Computed values

Within WC, AuGa2 (space group Fm-3m) (lattice parameters set to PtGa2 values) is found to have a compression modulus of 124 GPa.
LiPN2 (space group I-42d) (uniaxial [100] strain of -1%) was studied in DFT (PBEsol), where its compression modulus equals 141 GPa.